First-principles data

crystal & space group & case & functional & remark & ω$_{max}$(Γ) [cm-1] \\
\hline
NiCoGa$_{2}$ & P4/mmm & - & DFT (r2SCAN) & without LO-TO splitting & 245 \\
NaRb2N & C2 & - & WC & without LO-TO splitting & 388 \\
WHf$_{3}$Se$_{8}$ & P$\bar{6}$m2 & - & r2SCAN+rVV10 & without LO-TO splitting & 269 \\
KInC$_{2}$O$_{6}$ & R$\bar{3}$ & biaxially strained by +0.8% in the (0001) plane & DFT (PBEsol) & without LO-TO splitting & 1393 \\